formula  space group  case  functional  remark  result
second transition state in the aqueous oxidation of the Ge-Si bond of Ge(SiH3)(OH)2-SiH3 (a cluster model of SiGe) by H2O2  -  2 further explicit waters, etchant at 1 mol/L, multistep oxidation; at this point: H transfer  ωB97M-V/SMD//B3LYP-D4  -  Wiberg bond index (WBI) for the Ge-Si bond to the departing group 0.85; central Ge atomic charge (IAO) 0.77 e; net atomic charge of the leaving Si from IAO population analysis 0.60 e
the gas-phase dissociation CuCp(NH3) → CuCp + NH3  -  -  PBE0-D3(BJ)//ωB97X-D3(BJ)  not checked against measurements  BDE(0 K) 1.47 eV
the reaction Al(Me-amd)I2* → Al(Me-amd)I* + I* on Al/Ni-terminated NiAl(110)  -  Me-amd: N,N'-dimethylacetamidinate  r2SCAN+rVV10//rev-vdW-DF2  the same calculation in rev-vdW-DF2 missed its lab check; an earlier saddle may be higher; the top lies below the separated reactants or products  activation energy from the adsorbed reactant -0.17 eV; TS energy vs. gas-phase reactant -2.07 eV
single Au atom on freestanding 1H-phase WS2 monolayer with both S atoms removed from each of two neighbouring columns  -  -  rev-vdW-DF2 on r2SCAN+rVV10 geometries  the same calculation in r2SCAN+rVV10 missed its lab check; a lower state that displaces an atom of the sheet isn't counted  binding energy at the global-minimum site with respect to the free atom, positive if bound 3.02 eV; most favourable site energy, adatom on the perfect sheet taken as zero -2.20 eV
S/Ir(111) with 7.9 S atoms nm⁻² adsorbed on the originally clean surface  -  reaction 1/2 S2(g) → S(surface), periodic surface cell, 0.76 nm² in area  r2SCAN+rVV10  this method missed its lab check  average ΔE of reaction over the coverage range from zero to the present coverage -2.60 eV; mean energy change of the reaction on going from 5.2 nm⁻² to this coverage -1.32 eV
OH adlayer on the Si-terminated NbSi2 (10-12) facet  -  slab area 1.53 × 10⁻¹⁴ cm² per cell  rev-vdW-DF2  not checked against measurements; the surface itself rearranges  average formation energy per adsorbed species at 7.8 per square nanometre, relative to H2O and H2 in the gas phase -1.09 eV; average formation energy per adsorbed species at 9.8 per square nanometre, relative to H2O and H2 in the gas phase -1.09 eV; average formation energy per adsorbed species at 11.7 per square nanometre, relative to H2O and H2 in the gas phase -1.05 eV; average formation energy per adsorbed species at 13.7 per square nanometre, relative to H2O and H2 in the gas phase -1.04 eV
HCl* dissociation into Cl* and H* on CO-covered Rh(111) (CO coverage 7.9 nm⁻²)  -  slab area 1.01 × 10⁻¹⁴ cm² per cell  RPBE//rev-vdW-DF2  the reactant is unbound in this method, so this means little  activation energy from the adsorbed reactant 0.21 eV
rhodium silicide (RhSi)  P213  silicon vacancy defect  DFT (r2SCAN)  -  point-defect relaxation volume from a 216-site supercell calculation -2.1 Å³; minimum distance between the vacant lattice site and Rh 2.53 Å
Cu adatom (single) on Cu(111), top layer Cu_3Ag in composition  -  -  RPBE  the same calculation in r2SCAN+rVV10 missed its lab check on metal adatoms; the added element's arrangement is assumed  Ead, free-atom reference (negative for exothermic adsorption) -2.440 eV
amorphous phase of InGaZnO4  -  one He atom, most favorable site in one cell, center to nearest glass atom 2.2 Å before insertion, shortest contact after insertion 2.32 Å for He–O  rev-vdW-DF2 on r2SCAN+rVV10 geometries  not checked against measurements; a learned potential made the glass  gas insertion energy E_ins (w.r.t. the free gas, negative for binding) 0.43 eV
Ta(NH2)(HI) on N-terminated ε-TaN(10-11)  -  -  optB88-vdW//rev-vdW-DF2  the same calculation in rev-vdW-DF2 missed its lab check  formation energy referenced to solid Ta and gas-phase HI, NH3 and H2 -1.61 eV
bare m-HfO2(001) surface  -  ordered monolayer of the thiol C10H5F17S (R-SH → RS* + H*, R = 1H,1H,2H,2H-perfluorodecyl, H* on a surface anion), grafting density 1.9 molecules/nm², 1 per simulation cell  r2SCAN+rVV10 on rev-vdW-DF2 geometries  not checked against measurements  energy change per molecule on reaction of the gas with the uncoated surface (negative if energy is released) -2.83 eV
Ge dangling bond back-bonded to three Ge atoms near the SiO2/Ge(001) interface  -  0.7 Å into the Ge from interface 1, total charge +1, reaction: Ge-H + H on an anion → bare Ge + H2  hybrid DFT (HSE06)  one path at one site in one model; the reactants have a lower arrangement; not checked against measurements  IS energy vs. isolated DB⁰ + H2(g) + h⁺ at the Ge VBM 0.08 eV
the product complex of the gas-phase silylation Mo(CH2CHCH2)Cp(CO)2 + Si2H6 → Mo(SiH3)Cp(CO)2 + SiH3CH2CHCH2  -  singlet  ωB97M-V//ωB97X-D3(BJ)  not checked against measurements  enthalpy change from the free reactants at 298 K -44.7 kJ mol⁻¹
dissociation of gaseous TiH into Ti and H atoms  -  -  ωB97M-V//ωB97X-D3(BJ)  not checked against measurements; a ground state's spin is unsure  BDE(0 K) 2.27 eV
Ge–Ge bond cleavage in the SiGe cluster model Ge(SiH3)2(OH)-GeH3 by F⁻ in aqueous solution  -  adduct-free direct pathway, 1 M etchant, 3 added explicit waters  ωB97M-V/C-PCM//B3LYP-D4  this method missed its lab check  relative Gibbs energy of the pre-reactive complex (25 °C, separated reactants as zero) 28.3 kJ mol⁻¹; Gibbs energy with respect to the infinitely separated reactants of the intermediate with the bond cleaved and a new group attached to the centre at 25 °C 96.6 kJ mol⁻¹; Gibbs free energy of the second transition state (H transfer) relative to the separated reactants at 25 °C 119.3 kJ mol⁻¹; ΔGPC relative to isolated reactants (T = 25 °C) 41.0 kJ mol⁻¹
a-Al2O3 slab with 7.2 surface OH per nm²  -  reaction Mo(PhEt)2 → Mo(PhEt)* + PhEt (Mo(PhEt)2 = bis(ethylbenzene)molybdenum), in-plane cell area 2.22 nm², pressure of the gas 10 Pa  transition-state theory on rev-vdW-DF2//r2SCAN+rVV10  this method missed its lab check on sticking probabilities; a lower path may exist; one patch of a glass that a learned potential made; other bonds change too; the saddle may be that of another motion; the slab has a lower form; with estimated vibrations  log10(k/s⁻¹) from the adsorbed state at 250 °C -9.2
gaseous GaCl2(SMe2)  -  name: dichloro(dimethyl sulfide)gallium  ωB97M-V//ωB97X-D3(BJ)  not checked against measurements  electron affinity E(optimized neutral) − E(optimized anion) 2.58 eV
amorphous SiO2 surface with OH at an areal density of 4.1 nm⁻²  -  adsorbed product of the step OH* + EtSH → SEt* + H2O, coverage = 0.69/nm2  r2SCAN on r2SCAN+rVV10 geometries  one small patch, and a learned potential made the glass; the surface is metastable, as it has a lower form; the product may have lower forms  adsorbate-induced vacuum level shift relative to the adsorbate-free surface -0.08 eV
gas-phase dissociative ionization e⁻ + TaEtCl2 → TaEtCl + Cl⁺ + 2 e⁻  -  -  PBE0-D3(BJ)//ωB97X-D3(BJ)  not checked against measurements; a ground state's spin is unsure  0 K thermochemical threshold energy 17.81 eV
wurtzite GaN  -  (0001) film at -1% biaxial strain, uniform polarization reversal through the layered hexagonal structure  DFT (LDA)  not checked against measurements  polarization switching barrier 645.7 meV per formula unit
the second transition state in the aqueous cleavage of the Al-O bond of Al(OH)2(H2O)-OSi(OH)3 (a cluster model of a silicate of Al) by HF2⁻  -  3 further explicit waters, etchant at 1 mol/L, a path on which the metal first binds the new group; at this point: Al-F forms  B3LYP-D4/C-PCM  -  distance between the central Al and the leaving O 1.757 Å; magnitude of the imaginary wavenumber 141 cm^-1; internuclear distance of the nascent Al–F bond 2.552 Å; angle between the incoming and leaving groups at the reaction center 84 degrees
amorphous oxide with a metal composition of In:Ga:Zn = 1:2:1  -  In atom (bonded to 6 O; 3.34 Å from the defect) at interstitial H (charge -1; as H on metal; nearest metals Zn at 1.5 Å, Ga at 2.1 Å, In at 3.3 Å, Zn at 3.4 Å and Ga at 3.5 Å)  HSE06 on r2SCAN geometries  such values missed their lab check, which had only other elements; a learned potential made the glass; usually not the lowest form at this charge; includes a lasting rearrangement of the glass  ¹¹⁵In nuclear quadrupole coupling constant (C_Q) 187 MHz
TaN(001)/amorphous HfO2/TaN(001) with an excess of 4.8 O atoms nm⁻²  -  N atom (bonded to 5 Ta at 2.15 to 2.36 Å; in the electrode's outer plane) in a stack  PBEsol ΔSCF on r2SCAN geometries  atoms' shifts narrowly missed their lab check; one small model of the interface; the stack has a lower, rebuilt form  N 1s binding energy relative to the Fermi level, calibrated to one measured line 397.55 eV; N 1s core-level shift (CLS) with respect to the mean line inside the electrode -0.75 eV; initial-state contribution to the N 1s core-level shift relative to the mean line inside the electrode -0.73 eV; core-hole screening contribution to the N 1s binding energy shift from the average line position inside the electrode -0.02 eV